crystal, symmetry, method, net magnetization [μ_B/atom]
Sc3Zr2Fe2, C2/m, DFT (r2SCAN), 0.00
RbCoAsO4, "R-3, #148", r²SCAN+U, 0.00
CsFeIrO6, P312, r²SCAN+U, 0.00
BaCu(SeO3)2, Pmn21, DFT (r2SCAN), 0.10
TlCrSnTe4, Pm, r²SCAN+rVV10, 0.00
La3BeCrS7, "P63, #173", DFT (r2SCAN), 0.00
Yb5Ir3, "P4/ncc, #130", DFT (r2SCAN), 0.00
KLi6UO6, R-3m, r²SCAN+U, 0.07
Sr2La2CuMnO8, "Pmmm, #47", r²SCAN+U, 0.00
Mg3ScS4, "Cmmm, #65", DFT (r2SCAN), 0.00
Mg2MnO3, Immm, r²SCAN+U, 0.00
Sr8Co8O23, "Fmm2, #42", r²SCAN+U, 0.03
Ru2NbSn, I4/mmm, DFT (r2SCAN), 0.00
Ta4Cr, "I4/m, #87", DFT (r2SCAN), 0.00
TiCoPd, "C2/m, #12", DFT (r2SCAN), 0.00
Ti5ZnAl2, "I4/mmm, #139", DFT (r2SCAN), 0.10
KCoF6, R-3m, r²SCAN+U, 0.00
Sr3LaCd4, "P4/mmm, #123", DFT (r2SCAN), 0.04
BiNb2O6, "C2/m, #12", DFT (r2SCAN), 0.00
MgNi4CoO8, "P-1, #2", r²SCAN+U, 0.07
MgFe2O(PO4)2, Pnma, r²SCAN+U, 0.00
CsLi2CeBr6, R-3, r²SCAN+U, 0.10
CsPuSiS4, "P-1, #2", r²SCAN+rVV10, 0.71
GdBi2AuO6, P2/m, DFT (r2SCAN), 0.00